Computed values

Within r2SCAN, C2 Ca1 O4 (space group Pmna) is found to have a mean Ca on-site force constant of 145 N/m, a mean C on-site force constant of 879 N/m and a mean O on-site force constant of 428 N/m.